According to PBEsol+DMFT at 600 K, paramagnetic, MnTl3Na2O4 (P1, #1) (double counting: following, kelvin: 600) has a DMFT band gap in the paramagnetic phase of 1.8 eV, a largest screened local moment along one axis from paramagnetic DMFT of 3.9 μ_B and a max. local √⟨m_z²⟩ (DMFT) of 3.97 μ_B. At the HSE06 level, Li2CaC2O6 (R-3, #148) shows a theoretical band gap of 6.51 eV.